Simulation summary

PbLuCuS3 (space group Cmcm), gap: HSE06, wavelength: 589, thickness: 500 by r²SCAN+rVV10 with independent particles and HSE06's gap, at long wavelengths => static refractive index in the independent-particle approximation 2.89, IPA birefringence Δn(0) in the static limit 0.094
hexagonal Na3P (space group P63/mmc), gap: HSE06, wavelength: 589, thickness: 500 by r²SCAN with independent particles and HSE06's gap, at long wavelengths => static refractive index in the independent-particle approximation 2.54, IPA birefringence Δn(0) in the static limit 0.074
As2O3 (space group Fdd2), gap: HSE06, wavelength: 589, thickness: 500 by r²SCAN+rVV10 with independent particles and HSE06's gap, at long wavelengths => static refractive index in the independent-particle approximation 1.83, IPA birefringence Δn(0) in the static limit 0.102 [experimental value: As2O3 (claudetite, P21/c): size of the birefringence = 0.14 (greatest minus least index); As2O3 (phase not stated): refractive index = 1.755 (single crystal, at 589 nm)]
GaSeBr (space group Pnma), gap: HSE06, wavelength: 589, thickness: 500 by r²SCAN+rVV10 with independent particles and HSE06's gap, at long wavelengths => static refractive index in the independent-particle approximation 2.26, IPA birefringence Δn(0) in the static limit 0.040
RbAuBr4 (space group P21/c), gap: HSE06, wavelength: 589, thickness: 500 by r²SCAN+rVV10 with independent particles and HSE06's gap, at long wavelengths => static refractive index in the independent-particle approximation 2.15, IPA birefringence Δn(0) in the static limit 0.261 [experimental value: RbAuBr4 (phase not stated): refractive index = 1.968 (at 589 nm, least principal value)]
ordered Cs0.5Rb0.5H (space group R-3m), gap: HSE06, wavelength: 589, thickness: 500 by r²SCAN+rVV10 with independent particles and HSE06's gap, at long wavelengths => static refractive index in the independent-particle approximation 1.67, IPA birefringence Δn(0) in the static limit 0.002
Ba2LuNbO6 (space group C2/m), gap: HSE06, wavelength: 589, thickness: 500 by r²SCAN with independent particles and HSE06's gap, at long wavelengths => static refractive index in the independent-particle approximation 2.08, IPA birefringence Δn(0) in the static limit 0.001
SrCuSF (space group P4/nmm), gap: HSE06, wavelength: 589, thickness: 500 by r²SCAN+rVV10 with independent particles and HSE06's gap, at long wavelengths => static refractive index in the independent-particle approximation 2.21, IPA birefringence Δn(0) in the static limit 0.117
RbBe2PS (space group I4mm), gap: G0W0, wavelength: 589, thickness: 500 by r²SCAN with independent particles and G0W0's gap, at long wavelengths => static refractive index in the independent-particle approximation 2.21, IPA birefringence Δn(0) in the static limit 0.083
LiGaSe2 (space group Pna21), gap: HSE06, wavelength: 589, thickness: 500 by r²SCAN+rVV10 with independent particles and HSE06's gap, at long wavelengths => static refractive index in the independent-particle approximation 2.32, IPA birefringence Δn(0) in the static limit 0.020
La3Cu3Sb4 (space group I-43d), gap: HSE06, wavelength: 589, thickness: 500 by r²SCAN with independent particles and HSE06's gap, at long wavelengths => static refractive index in the independent-particle approximation 4.53, IPA birefringence Δn(0) in the static limit 0.000
NaMg2PBr2 (space group P-3m1), gap: G0W0, wavelength: 589, thickness: 500 by r²SCAN+rVV10 with independent particles and G0W0's gap, at long wavelengths => static refractive index in the independent-particle approximation 1.97, IPA birefringence Δn(0) in the static limit 0.083
PbSnO2 (space group Pmma), gap: HSE06, wavelength: 808, thickness: 500 by r²SCAN+rVV10 with independent particles and HSE06's gap, at long wavelengths => static refractive index in the independent-particle approximation 2.57, IPA birefringence Δn(0) in the static limit 0.197
Rb2CuP (space group Cmcm), gap: HSE06, wavelength: 589, thickness: 500 by r²SCAN+rVV10 with independent particles and HSE06's gap, at long wavelengths => static refractive index in the independent-particle approximation 2.40, IPA birefringence Δn(0) in the static limit 0.324
SnI2F2 (space group Cmce), gap: HSE06, wavelength: 589, thickness: 500 by r²SCAN+rVV10 with independent particles and HSE06's gap, at long wavelengths => static refractive index in the independent-particle approximation 2.06, IPA birefringence Δn(0) in the static limit 0.557
ordered AuBr0.25Cl0.75 (space group Pmm2), gap: HSE06, wavelength: 589, thickness: 500 by r²SCAN+D4 with independent particles and HSE06's gap, at long wavelengths => static refractive index in the independent-particle approximation 2.26, IPA birefringence Δn(0) in the static limit 0.171
Sr2PI2 (space group C2/m), gap: HSE06, wavelength: 589, thickness: 500 by r²SCAN with independent particles and HSE06's gap, at long wavelengths => static refractive index in the independent-particle approximation 2.20, IPA birefringence Δn(0) in the static limit 0.132
CsAuTe (space group Pmma), gap: HSE06, wavelength: 589, thickness: 500 by r²SCAN+rVV10 with independent particles and HSE06's gap, at long wavelengths => static refractive index in the independent-particle approximation 2.45, IPA birefringence Δn(0) in the static limit 0.584
(C4H6O2)(Br2) (space group P-1), gap: HSE06, wavelength: 589, thickness: 500 by r²SCAN+D4 with independent particles and HSE06's gap, at long wavelengths => static refractive index in the independent-particle approximation 1.84, IPA birefringence Δn(0) in the static limit 0.666
Y2ScH3Te3 (space group P-62m), gap: G0W0, wavelength: 480, thickness: 500 by r²SCAN+rVV10 with independent particles and G0W0's gap, at long wavelengths => static refractive index in the independent-particle approximation 3.08, IPA birefringence Δn(0) in the static limit 0.172
Ra3Cd2O3S2 (space group R3m), gap: HSE06, wavelength: 589, thickness: 500 by r²SCAN+rVV10 with independent particles and HSE06's gap, at long wavelengths => static refractive index in the independent-particle approximation 2.11, IPA birefringence Δn(0) in the static limit 0.112
LaScSe3 (space group Pnma), gap: HSE06, wavelength: 589, thickness: 500 by r²SCAN with independent particles and HSE06's gap, at long wavelengths => static refractive index in the independent-particle approximation 2.76, IPA birefringence Δn(0) in the static limit 0.068
ZnS2O7 (space group P21), gap: HSE06, wavelength: 589, thickness: 500 by r²SCAN with independent particles and HSE06's gap, at long wavelengths => static refractive index in the independent-particle approximation 1.60, IPA birefringence Δn(0) in the static limit 0.012
CrAsO4 (space group I41md), gap: HSE06, wavelength: 589, thickness: 500 by r²SCAN with independent particles and HSE06's gap, at long wavelengths => static refractive index in the independent-particle approximation 2.14, IPA birefringence Δn(0) in the static limit 0.165
Mg2CoH5 (space group I4mm), gap: HSE06, wavelength: 589, thickness: 500 by r²SCAN with independent particles and HSE06's gap, at long wavelengths => static refractive index in the independent-particle approximation 2.44, IPA birefringence Δn(0) in the static limit 0.303
rocksalt SrTe, gap: own, wavelength: 450, thickness: 500 by r²SCAN with independent particles and r²SCAN's gap, at long wavelengths => static refractive index in the independent-particle approximation 2.37, IPA birefringence Δn(0) in the static limit 0.000 [experimental value: refractive index = 2.46 (at 535 nm)]
Si6C8N3F15 (space group P3), gap: own, wavelength: 589, thickness: 500 by r²SCAN+rVV10 with independent particles and r²SCAN+rVV10's gap, at long wavelengths => static refractive index in the independent-particle approximation 3.65, IPA birefringence Δn(0) in the static limit 2.823
SrCaFe2O4 (space group I-42m), gap: own, wavelength: 589, thickness: 500 by r²SCAN+U+rVV10 with independent particles and r²SCAN+U+rVV10's gap, at long wavelengths => static refractive index in the independent-particle approximation 2.21, IPA birefringence Δn(0) in the static limit 0.179
BaHg(CO3)2 (space group P21/c), gap: HSE06, wavelength: 589, thickness: 500 by r²SCAN with independent particles and HSE06's gap, at long wavelengths => static refractive index in the independent-particle approximation 1.68, IPA birefringence Δn(0) in the static limit 0.242
EuB2O3F2 (space group P31m), gap: HSE06, wavelength: 589, thickness: 500 by r²SCAN with independent particles and HSE06's gap, at long wavelengths => static refractive index in the independent-particle approximation 1.66, IPA birefringence Δn(0) in the static limit 0.008
LiAlS2 (space group Pmc21), gap: HSE06, wavelength: 589, thickness: 500 by r²SCAN+rVV10 with independent particles and HSE06's gap, at long wavelengths => static refractive index in the independent-particle approximation 2.04, IPA birefringence Δn(0) in the static limit 0.022
BiAlO3 (space group Cm), gap: HSE06, wavelength: 589, thickness: 500 by r²SCAN with independent particles and HSE06's gap, at long wavelengths => static refractive index in the independent-particle approximation 2.24, IPA birefringence Δn(0) in the static limit 0.152